Simulation summary

amorphous HfO2 film surface with an areal OH density of 6.7/nm², reaction HfCl4 → HfCl3* + Cl* at a full inhibitor layer of ethanol (bound by EtOH + OH* → C2H5O* + H2O; 5.9 per nm²), less one molecule per cell,, 1.19 nm² cell, gas at 10 Pa by transition-state theory on optB88-vdW//r²SCAN+rVV10 (remark: not checked against measurements; one patch of a glass that a learned potential made; the product can fall back, so it assumes a further step that takes 1 s; the top may be a constrained point on the way into the layer; with estimated vibrations) -> log10 of the net turnover frequency in s⁻¹ at 150 °C, neglecting competing reactions -5.8, log10 of the net turnover frequency in s⁻¹ at 250 °C, neglecting competing reactions -7.3, log10 of the net turnover frequency in s⁻¹ at 350 °C, neglecting competing reactions -8.2
single-layer GaS covered by an antiparallel HfS2 monolayer in the AbbA BaC arrangement, sites lettered from the bottom, anions in capitals, strained to a common lattice by optB86b-vdW (remark: not checked against measurements) -> E_v vs. top-surface vacuum level -6.298 eV, conduction band edge with respect to the vacuum level above the slab -5.322 eV
h-BN-like GaN with 33.3% Y substitution on the cation sublattice, layers constrained to be planar, clamped to the wurtzite phase's (0001) plane at -1% biaxial strain, one quasi-random Ga32Y16N48 cell by DFT (LDA) (remark: not checked against measurements) -> energy above the wurtzite film 365.7 meV per formula unit
a shorted capacitor of polar (Pca21) Hf0.5Zr0.5O2 (111) between N-ended MoN(0001) electrodes, 6 cation planes thick, ordered alloy, NiAs-type MoN strained to fit the film, abrupt single-domain model, polarization counted from cubic fluorite by LDA on r²SCAN+rVV10 geometries (remark: not checked against measurements; the electrode is strained by up to 5.4%; an electrode reconstructed) -> internal electric field along the film normal (positive along the polarization) -1.4 MV/cm
amorphous SiO2 with 4.1 OH per nm², inhibitor layer of 1,2-ethanedithiol (bound by ethanedithiol → C2H5S2* + H*, opening a bond of the surface), 1.45 nm² cell by optB88-vdW//r²SCAN+rVV10 (remark: r2SCAN+rVV10 missed its lab check on layers' densities and losses; one patch of a glass that a learned potential made; sensitive to the site; the slab has a lower form; this layer may not form) -> reaction energy per added molecule from 0 to 0.7 per nm² -1.33 eV, reaction energy per added molecule from 0.7 to 1.4 per nm² -0.15 eV, reaction energy per added molecule from 1.4 to 2.1 per nm² -0.53 eV, reaction energy per added molecule from 2.1 to 2.8 per nm² -0.42 eV, reaction energy per added molecule from 2.8 to 3.4 per nm² -0.51 eV, reaction energy per added molecule from 3.4 to 4.1 per nm² 0.02 eV
the aqueous equilibrium [Zn(C2H4NO2)(H2O)4]⁺ + C2H4NO2⁻ ⇌ [Zn(C2H4NO2)2(H2O)2] + 2 H2O, ligand, in any protonation state: glycinate by r²SCAN-D4/SMD//B3LYP-D4 with 12 explicit outer waters (remark: the same calculation in ωB97M-V/SMD missed its lab check; the method's mean absolute error on like measurements is 1.9 log units) -> log10 of the association constant at 25 °C 3.0
aqueous wet-etch step in which two HF together break the Si-O bond of the SiO2 model SiF3-OSi(OH)3, 3 further explicit waters, etchant at 1 mol/L, its parts already together, associative path by ωB97M-V/C-PCM//B3LYP-D4 (remark: this method missed its lab check) -> Int3 adduct free energy vs. free reactants (25 °C) 7.3 kJ/mol, relative Gibbs energy of TS4 (Si-O bond breaking, 25 °C, separated reactants set to zero) 15.8 kJ/mol, ΔG of the product complex vs. separated reactants (25 °C) 3.4 kJ/mol
N in-diffusion saddle point at the (111)-oriented Ir surface, the most weakly bound atom of an adsorbed layer of 10.3 N atoms/nm² (6 per cell), with the others left on the surface, between its most stable site up to 2.15 Å deep and that 2.15 to 4.3 Å deep by rev-vdW-DF2 -> height of N relative to the top atomic plane of the clean surface -2.21 Å, nearest N–Ir separation 1.83 Å, r(N···N) to the closest other N in the layer 4.27 Å, atoms-in-molecules (AIM) charge of nitrogen -0.75 e
isolated system of one neutral scandium atom and one neutral lanthanum atom, lowest electronic state found, spin-unrestricted by scalar-relativistic ωB97M-V (remark: unlike r2SCAN's) -> net number of unpaired spins at a separation of 0.45 Å 2, net number of unpaired spins at a separation of 1.8 Å 0.00, net number of unpaired spins at a separation of 2.4 Å 0.00
reaction cyclo[CH2CH2CH2CHCH]* → cyclo[CH2CH2CHCHCH]* + H* on Al-terminated γ-TiAl(110) by optB88-vdW//rev-vdW-DF2 (remark: the same calculation in rev-vdW-DF2 missed its lab check) -> E_a from the adsorbed reactant 1.19 eV, transition-state energy referenced to the vapor-phase reactant 0.59 eV
parallel bilayer of HfS2 on H-MoTe2 with its upper layer shifted 1/6 of the cell's long diagonal from AbA AbC stacking, sites lettered from the bottom, anions in capitals, strained to a common lattice, AbA BcA is at 1/3 by r²SCAN+rVV10 (remark: not checked against measurements; rough, as the gap is nearly or fully closed) -> relative energy vs. AbA BcA stacking 49.24 meV per unit cell, van der Waals gap (distance between facing atomic planes) 3.611 Å, change in electrostatic potential from the bottom vacuum to the top vacuum -193.1 mV
indium gallium zinc oxide InGaZnO4 (P2/m, #10), O_i–Sn_Ga pair, Ga and Zn ordered in rows, charge 0, spin 1/2, about C1 symmetry, nucleus: In with 7 O at 2.17 to 2.38 Å, 2.38 Å from the atom with the most spin by r²SCAN on HSE06 geometries (remark: this charge is never the stable one; the isotropic part lacks core polarization) -> A_iso(¹¹⁵In) -79.7 MHz, axial hyperfine parameter b for indium-115 (with A∥ = a + 2b) -1.79 MHz
fluorinated (10-10) facet of wurtzite-phase ZnO carrying 11.9 F per square nanometre, ligand transfer F* + TiCl4 → Cl* + TiFCl3, which hands Cl to a top Zn atom (originally bonded to 4 F and 1 O), 1.34 nm² cell by r²SCAN+rVV10 (remark: the saddle covers only part of the step; the surface is metastable, as it has a lower form) -> ZPE correction to E_TS (referenced to separated reactants) 0.02 eV
amorphous In-Ga-Zn oxide (In:Ga:Zn = 1:1:2), Zn atom (bonded to 4 O; 2.85 Å from the defect) at an O vacancy holding one H (charge +1; as H on metal; the missing O was bonded to 1 In and 2 Zn; nearest metals Zn at 1.8 Å, Zn at 1.9 Å, In at 2.8 Å, Zn at 2.8 Å and Zn at 3.3 Å) by DFT-r2SCAN (remark: not checked against measurements; a learned potential made the glass; without the cell's charged background, about 0.2 eV higher per unit of positive charge; with the core hole its sign may differ) -> ΔE_B(Zn 1s, initial state) with respect to the pristine-film Zn average 0.19 eV, Zn 1s binding energy shift without final-state effects, relative to the same atom in the absence of the defect 0.33 eV
rocksalt MgO, point defect Ar_i, with the pure elements as reservoirs by DFT-HSE06 (remark: a lower state may be missing; not checked against measurements) -> defect formation enthalpy with the Fermi energy at midgap 12.55 eV, thermodynamically stable charge state at E_F = E_VBM + E_g/2 0.00 e, formation energy E_f of the defect with charge 0 for a Fermi level at the top of the valence band 12.55 eV
bare W(110), surface W atom (bonded to 10 W, and to O of the adsorbate; 0.1 Å above the adsorbate-free surface's top heavy atom; one of 2 alike) beside intact adsorbed Mo(CO)6, coverage 0.88 per nm² by r²SCAN+rVV10 (remark: at best metastable, as a reacted form is lower) -> minimum W–W bond length 2.69 Å, max. W-W bond distance 3.26 Å, d(W–O_ads) 2.25 Å
oxygen interstitial (O_i) in a-In-Ga-Zn-O with In:Ga:Zn = 1:2:1, at a site where it rests at charge 0 as a peroxide ion, with O bonded to Zn at 2.04 Å, Zn at 2.04 Å, Zn at 2.05 Å, and O bonded to Ga at 2.01 Å, In at 2.20 Å by DD-PBE0 (remark: a learned potential made the glass; not checked against measurements, and a related check on crystals missed; a single hole may be bound too weakly; one site in one model; includes a lasting rearrangement of the glass) -> U_eff -0.94 eV
Ge-I, H_i–Si_Ge pair, at the measured lattice, charge +1, C3v symmetry, local vibrational mode: the 2nd highest of 4, 2-fold degenerate by RPBE -> harmonic frequency calculated in the 64-atom host supercell with one k-point 410 cm^-1
an isolated pair of neutral Si and Sb atoms, lowest electronic state found, relative to the separate atoms by scalar-relativistic MP2 (remark: not checked against measurements) -> E_int at R = 0.7 Å 484.2 eV, E_int at R = 0.8 Å 293.8 eV, E_int at R = 0.9 Å 181.6 eV, E_int at R = 1 Å 116.0 eV, E_int at R = 1.1 Å 76.20 eV, E_int at R = 1.2 Å 50.91 eV
tin-doped o-HfO2 (Pbcn), dopant content 6.25% of cation sites, stress-free, one quasi-random Hf30Sn2O64 cell by DFT-PBEsol (remark: not checked against measurements) -> pseudocubic lattice parameter, shortest axis 4.901 Å, second-longest pseudocubic lattice parameter 5.200 Å, longest cell edge in the pseudocubic setting 5.714 Å
NH2/NH-terminated β-Si3N4(0001) with 6.0 NH2 nm⁻² and 6.0 NH nm⁻², Ti atom (in C6H18N3Ti; bonded to 3 N, and to N of the surface) of the adsorbed product of the step N-H* + Ti(NMe2)4 → N-Ti(NMe2)3* + HNMe2, coverage 0.67 per nm² by r²SCAN ΔSCF on r²SCAN+rVV10 geometries (remark: not checked against measurements; the product may have lower forms; less sure, as electrons probably drifted into a level that the hole pulls down; less sure for a transition metal in a compound) -> core-level Ti 2p3/2 binding-energy shift (relative to Ti bonded to 4 N in gaseous Ti(NMe2)4) -0.58 eV, final-state (screening) part of the Ti 2p3/2 shift (relative to Ti bonded to 4 N in gaseous Ti(NMe2)4) -0.85 eV
third transition state (TS3) in the mechanism by which HF breaks the Si–O bond of Si(OH)3-OSi(OH)3 (a cluster representing SiO2) in water, 3 further explicit waters, etchant at 1 mol/L, associative path; at this point: Si-O breaks by ωB97M-V/SMD//B3LYP-D4 -> Wiberg bond order (WBO) of the silicon–oxygen bond to the leaving group 0.21, IAO charge on the central Si atom 1.97 e, q_IAO(leaving O) -0.89 e
atomic Br adlayer on Si-terminated tetragonal MoSi2(112), 1.24 nm² cell by rev-vdW-DF2 (remark: the surface itself rearranges) -> φ (coverage 6.5 nm⁻²) 5.46 eV, mean atoms-in-molecules (Bader) net charge per adsorbate at 6.5 per square nanometre -0.58 e, φ (coverage 8.1 nm⁻²) 5.26 eV, mean atoms-in-molecules (Bader) net charge per adsorbate at 8.1 per square nanometre -0.56 e, φ (coverage 9.7 nm⁻²) 5.40 eV, mean atoms-in-molecules (Bader) net charge per adsorbate at 9.7 per square nanometre -0.55 e
scission of surface-bound Mo(C2H5)F2 into surface-bound MoF2 and C2H5 on Mo(110) by harmonic transition-state theory on RPBE//rev-vdW-DF2 -> 200 °C forward rate constant, log10(k/s⁻¹) 6.4, 300 °C forward rate constant, log10(k/s⁻¹) 7.5, 400 °C forward rate constant, log10(k/s⁻¹) 8.2, log10 k_b (s⁻¹ per site, unit coverages) at 300 °C 4.4